Simulation summary

Compound  Symmetry  Case  Theory  Result
SrLaAg2Ga2  P-3m1  -  MS-PBEl  electronic DOS in a window of about ±0.2 eV centered on the Fermi energy 0.868 states/eV per atom
KVOBr3Cl  P1  -  r2SCAN meta-GGA  lowest optical phonon frequency at Γ (imaginary shown as negative) 53.05 cm⁻¹
In2GaAlN4  P3m1  -  WC  V/N 13.4 Å3/atom
In5PAs2Sb2  C2/m  +4.5% shear, axes [001] and [010]  HISS  electronic DOS in a window of about ±0.2 eV centered on the Fermi energy 0.338 states/eV per atom; E(ε) − E(0) 3.863 meV per atom; σ_shear 1.127 GPa